crystal & symmetry & system & functional & remark & result \\
\hline
SnSi4Ge5 & I-4 & +2% uniaxial strain along [100] & GFN1-xTB (tight binding) & - & hole mass (harmonic mean over directions) 0.175 m_e; energy relative to the unstrained cell 2.365 meV/atom; uniaxial stress, positive in tension 1.600 GPa \\
tetragonal ordered In$_{0.25}$Ga$_{0.25}$Al$_{0.5}$Sb & P$\bar{4}$m2 & -2% uniaxial strain parallel to [110] & PBE+D3(BJ) & doubtful: the gap is so narrow that the bands may be inverted & hole mass (harmonic mean over directions) 0.054 m_e \\
orthorhombic CsCu$_2$Br$_3$ & Cmcm & +0.5% uniaxial strain parallel to [010] & DFT (PBEsol) & - & hole mass (harmonic mean over directions) 1.620 m_e; energy relative to the unstrained cell 0.008 meV/atom; uniaxial stress, positive in tension 0.046 GPa \\
monoclinic Y$_9$Sc$_2$InN$_{12}$ & C2/m & +3% uniaxial strain parallel to [001] & RPBE & - & hole mass (harmonic mean over directions) 0.438 m_e \\